First-principles data

## tungsten molybdenum oxide WMoO₆, freestanding sheet
LDA results
remark: doubtful
ionization energy: 8.92 eV

## NbWO5 (I4mm)
revPBE results
density of states within about 0.2 eV of the Fermi level: 0.270 states/eV per atom

## intermetallic ZnGaAl (P4mm)
PET-MAD-S 1.6 (machine-learned potential) results
remark: doubtful: it relaxed to a cell whose proportions differ from the given one's by over 8%
formation energy: 0.09 eV/atom

## iron cobalt oxide FeCoO₄, freestanding sheet, +1% in-plane biaxial strain
LDA results
remark: doubtful
density of states within about 0.2 eV of the Fermi level: 0.732 states/eV per atom
spin polarisation near the Fermi level: -49.57 %
energy relative to the unstrained cell: 2.873 meV/atom